Computed values

1. LuYO3 in P63/mmc, No. 194: DFT-r2SCAN density 7.08 g/cm³, energy above competing phases 75 meV/atom, cohesive energy 7.18 eV/atom